First-principles data

## C$_{16}$H$_{18}$Cu$_{3}$N$_{2}$O$_{18}$P$_{4}$ [P$\bar{1}$]
r²SCAN+rVV10 results
energy above the hull (EAH): 209 meV/atom
atomisation energy per atom: 4.95 eV/atom
mass per unit volume: 2.36 g/cc